Calculated properties

VCo3 [Pm-3m], Ru substituting for V, 1 in 8 by r2SCAN+SOC -> substitution energy E_sub 1.98 eV
alpha-PbO2-type SnO2 [Pbcn], Ca_Sn defect, 1-in-8 replacement by SevenNet-l3i5 (machine-learned potential) -> substitution energy E_sub 1.10 eV
InGa4Te7 [Pmn21], Cd substituting for Ga (site 2 of 2), 1 in 8 by DFT-PBEsol -> substitution energy E_sub 0.20 eV
Al1 As3 In2 [Cm], Cd_Al defect, 1-in-5 replacement by DFT-r2SCAN (remark: doubtful) -> substitution energy E_sub 1.44 eV
Co2 Zn1 Zr1 [P4/mmm], Hg_Zn defect, 1-in-8 replacement by PET-OMAD-S (machine-learned potential) -> substitution energy E_sub 0.68 eV
BaZn5 [Cmcm], Ga substituting for Zn (site 2 of 3), 1 in 20 by r2SCAN+D4 -> substitution energy E_sub -0.22 eV
ZnHfN2 [I-42d], S substituting for N, 1 in 16 by DFT (LDA) (remark: doubtful: it includes the strain energy of another functional's geometry) -> substitution energy E_sub 1.53 eV
Au4 Ba1 La1 [I-4m2], Zn_Au defect (site 1 of 2), 1-in-20 replacement by DFT-HSE06 -> substitution energy E_sub 0.22 eV
Pd2NiSn4 [R-3m], Ga substituting for Sn (7-fold site), 1 in 16 by DFT-PBEsol -> substitution energy E_sub -0.16 eV
Si1 Sr1 Zn1 [P63/mmc], Ge_Si defect, 1-in-8 replacement by SOGGA (remark: doubtful: it includes the strain energy of another functional's geometry) -> substitution energy E_sub -0.27 eV
Co1 V3 [Pm-3n], Zn_V defect, 1-in-24 replacement by SevenNet-l3i5 (machine-learned potential) -> substitution energy E_sub 0.83 eV
Ir1 Si1 Ta1 [Pnma], Zr_Ta defect, 1-in-8 replacement by DFT-HSE06 -> substitution energy E_sub -0.86 eV
Zr3FeSi3 [C2/m], Ge substituting for Si (next to 3 Fe), 1 in 18 by DFT (LDA) (remark: doubtful: it includes the strain energy of another functional's geometry) -> substitution energy E_sub 0.59 eV
Ba1 Cu2 O4 [I41/a], S_O defect, 1-in-16 replacement by DFT-PBEsol -> substitution energy E_sub 1.85 eV
Al8 Hf3 Ti1 [R3m], Zr_Hf defect (next to 12 Al, 1 Hf and 3 Ti), 1-in-12 replacement by DFT-HSE06 -> substitution energy E_sub -0.33 eV
K2PbO2 [P-1], N substituting for O (site 1 of 4), 1 in 16 by SevenNet-0 (machine-learned potential) -> substitution energy E_sub 4.93 eV
InVO4-V, Sc_V defect, 1-in-4 replacement by DFT-r2SCAN -> substitution energy E_sub 1.67 eV
C1 Cr2 Si2 Y2 [C2/m], Ge_Si defect, 1-in-8 replacement by DFT-HSE06 -> substitution energy E_sub 0.12 eV
HgZn3Te4 [P1], Sb substituting for Te (site 4 of 4), 1 in 16 by r2SCAN+D4 -> substitution energy E_sub 1.41 eV
Mg3La4Ag [P4/mmm], Hg substituting for Ag, 1 in 4 by DFT (LDA) (remark: doubtful: it includes the strain energy of another functional's geometry) -> substitution energy E_sub -0.70 eV
Al1 Ga3 Sb4 [Pm], Ni_Al defect, 1-in-4 replacement by DFT-r2SCAN -> substitution energy E_sub 1.48 eV
Al1 Mg5 Pd1 [P4/mmm], In_Mg defect (14-fold site), 1-in-20 replacement by r2SCAN+rVV10 -> substitution energy E_sub 0.04 eV
Ge1 In1 N2 Ti4 [P-6m2], S_N defect, 1-in-8 replacement by DFT-r2SCAN -> substitution energy E_sub 2.24 eV
Ga5AlSb6 [Pmm2], Si substituting for Al, 1 in 4 by PET-MAD-S 1.6+D3(BJ) (machine-learned potential) -> substitution energy E_sub 0.95 eV